Simulation summary

At the r2SCAN+rVV10 level, hexagonal MoTe$_2$(0001)/cubic BeS(111)B shows a separation work of 0.33 J m-2, a minimum interfacial distance of 3.05 Å and an interface dipole potential step ΔV of -1.09 eV.

According to r2SCAN+rVV10, Pm-3m Fe4N(110) on Fd-3m La2Hf2O7(110) (remark: this method failed a lab check: work of separation) has a separation work of 1.47 J m-2.

According to r2SCAN+rVV10, bilayer Nb$_2$CuS$_4$ (remark: this method failed a lab check: work of separation) has an interfacial work of separation of 0.394 J m-2.

According to r2SCAN+rVV10, ferroelectric orthorhombic ZrO$_2$(210)/monoclinic ScAl$_3$N$_4$(010) [wurtzite (11-20)] has a separation work of 2.00 J m-2, a minimum interfacial distance of 1.81 Å and an interface dipole potential step ΔV of 0.09 eV.

At the r2SCAN+rVV10 level, Ni(111) on a NiSi(011) substrate (remark: this method failed its lab check) shows an ideal work of separation (W$_{sep}$) of 3.75 J m-2, a work of adhesion (lesser of the work of separation and twice the metal surface energy) of 3.75 J m-2 and a contact angle θ of 59 deg.

According to r2SCAN+rVV10, hexagonal InN(10-10)/TiO$_2$(112) (I4$_1$/amd) has a separation work of 0.98 J m-2, a minimum interfacial distance of 2.01 Å and an interface dipole potential step ΔV of -0.82 eV.

According to r2SCAN+rVV10, cubic ScPt$_3$(100)/orthorhombic Pt$_3$Ge$_2$(001) has a separation work of 3.26 J m-2, a minimum interfacial distance of 2.35 Å and a junction contact potential of -0.29 eV.

According to r2SCAN+rVV10, Ag(001) on a baddeleyite-structured HfO$_2$(001) substrate (remark: this method failed a lab check: a work of adhesion's change between two substrates) has an ideal work of separation (W$_{sep}$) of 0.81 J m-2, a work of adhesion (lesser of the work of separation and twice the metal surface energy) of 0.81 J m-2 and a contact angle θ of 112 deg.

According to r2SCAN+rVV10, R-3m TlErS2(0001) on F-43m ZnSe(111)A has a separation work of 0.27 J m-2, a minimum interfacial distance of 2.82 Å and an interface dipole potential step ΔV of -0.10 eV.

At the r2SCAN+rVV10 level, Fm-3m TiC(100) on I4/mmm In(110) shows a separation work of 1.24 J m-2, a minimum interfacial distance of 2.35 Å and a junction contact potential of 0.46 eV.

According to r2SCAN+rVV10, P21/c Ba2TiO4(001) on P-3m1 Ge2Sb2Te5(0001) has a separation work of 0.28 J m-2, a minimum interfacial distance of 3.13 Å and an interface dipole potential step ΔV of -0.64 eV.

At the r2SCAN+rVV10 level, Ni(001) on SnO2(110) (rutile structure) (remark: this method failed a lab check: a work of adhesion's change between two substrates) shows an ideal work of separation (W$_{sep}$) of 2.04 J m-2, a work of adhesion (lesser of the work of separation and twice the metal surface energy) of 2.04 J m-2 and a contact angle θ of 108 deg.

At the r2SCAN+rVV10 level, Pm-3m LaMg(111) on P63/mmc Hf(0001) shows a separation work of 2.35 J m-2, a minimum interfacial distance of 3.11 Å and a junction contact potential of -2.20 eV.

At the r2SCAN+rVV10 level, NiAl(110) on a B-terminated ZrB$_2$(0001) substrate shows an ideal work of separation (W$_{sep}$) of 4.17 J m-2, a work of adhesion (lesser of the work of separation and twice the metal surface energy) of 4.00 J m-2, a contact angle θ of 0 deg and an interfacial separation of 1.81 Å.

According to r2SCAN+rVV10, Sr(001) on a VB(101) substrate has an ideal work of separation (W$_{sep}$) of 1.82 J m-2, a work of adhesion (lesser of the work of separation and twice the metal surface energy) of 0.84 J m-2, a contact angle θ of 0 deg and an interfacial separation of 2.05 Å.

At the r2SCAN+rVV10 level, L10 MnPt(110)/orthorhombic La$_3$TaO$_7$(100) (remark: this method failed a lab check: work of separation) shows a separation work of 1.21 J m-2.